DFT results

Calculations on substrate-free 1L 2H-MoSe2 with one Pt adatom with HSE06 hybrid DFT (remark: not checked against measurements) yield a binding energy of the free neutral atom to the sheet (positive if bound) of 2.18 eV. With LC-ωPBE-D3(BJ)/SMD//B3LYP-D4 with no outer waters, we obtain for the aqueous conversion of [Ti(C6H4O2)2(H2O)2] (distorted octahedral, singlet, ligand bound by 4 phenolic O) to [Ti(C6H4O2)(C6H5O2)(OH)(H2O)2] (octahedral, singlet, ligand bound by 3 phenolic O, protonated at phenolic O) (balanced by liquid water; ligand, in any protonation state: catecholate) (remark: not checked against measurements) a ΔG° at 25 °C of 10.4 kJ mol⁻¹. Calculations on the reaction O-H* + MoO2Cl2 → O-MoO2Cl* + HCl at a full inhibitor layer of benzotriazole (bound by benzotriazole + OH* → C6H4N3* + H2O; 2.1 per nm²), less one molecule per cell, on amorphous SiO2 with 4.1 OH per nm² (1.45 nm² cell) with HSE06-D3(BJ)//r2SCAN+rVV10 (remark: not checked against measurements; one patch of a glass that a learned potential made; the reference layer relaxed to a lower form; the slab has a lower form) yield a ΔETS (vs. separated reactants) of 0.20 eV, a reaction barrier from the adsorbed state of 1.03 eV, an energy of the adsorbed products relative to the separated reactants of -0.18 eV and a reaction energy between isolated reactants and isolated products of 0.14 eV. With r2SCAN meta-GGA, we obtain for Zn on the Cu site at the (101)[010] symmetric tilt grain boundary in θ-CuAl2 (substituting for Cu on the boundary plane, one solute atom per 0.92 nm²) (remark: not checked against measurements; a lower structure of the clean boundary exists) an impurity segregation energy with respect to a substitutional lattice site in bulk CuAl2 (negative if bound) of -0.02 eV.